Calculated properties

lanthanum copper silicide LaCuSi (P6_3/mmc), valence-band holes / HSE06 + SOC / Seebeck coefficient S at T = 600 K and doping concentration 1e+21 cm⁻³: -10 uV/K